Computed values

Task: estimate the DFT-PBEsol result for TiPd2Zn3 (space group P4mm) (remark: without LO-TO splitting).
Answer: highest zone-center phonon frequency 249 cm-1